DFT results

Q: What does ωB97X-D3(BJ) give for the product-side complex on the gas-phase ligand-exchange pathway from HfI4 + Zn(C2H5)2 to Hf(C2H5)I3 + Zn(C2H5)I (singlet spin state)?
A: The separation of the zinc and iodine atoms between which the reaction forms a bond is 2.58 Å and the Mayer bond order (MBO) of the Zn–I bond created during the reaction is 0.63.